{"compound": "W(110) (clean surface)", "system": "reaction Mo(NMe2)4 → C8H23MoN4* + H* (by C-H scission; Mo(NMe2)4 = tetrakis(dimethylamido)molybdenum) at a full inhibitor layer of (dimethylamino)trimethylsilane (bound by SiMe3(NMe2) → SiC5H14N* + ½ H2; 2.0 per nm²), surface cell area 1.48 nm²", "method": "r2SCAN+rVV10", "remark": "an unconfirmed saddle", "Bader charge of the reacting W atom at the transition state [e]": 0.15, "Bader charge of the reacting C atom at the transition state [e]": 0.17, "Bader charge of the reacting H atom at the transition state [e]": -0.23}